Calculated properties

When PdBrCl (R-3) is calculated with r²SCAN+rVV10, the V/N is 24.8 Å3/atom.

When Tl2Au (I4/mcm) is calculated with r2SCAN, the calculated density is 13.11 g/cc, the ΔE vs. competing phases is 21 meV atom⁻¹, the atomization energy per atom is 2.57 eV atom⁻¹ and the total DOS at the Fermi energy is 0.34 per eV per atom.